Simulation summary

DFT (r2SCAN) run on cubic OsBa2LiO6 (#225) finished: magnetic moment per atom = 0.10 μB per atom